First-principles data

| Formula | Space group | Case | Theory | Remark | Result |
|---|---|---|---|---|---|
| Rh3Cr (0001) | P6_3/mmc | 8.4 Å film | DFT-r2SCAN | doubtful | surface energy 2.15 J m⁻² |
| AlNb4SiC2 | P-6m2 | As incorporated on the Si sublattice, 1 in 4 | PET-OMAD-S (machine-learned potential) | - | substitution energy E_sub -0.16 eV |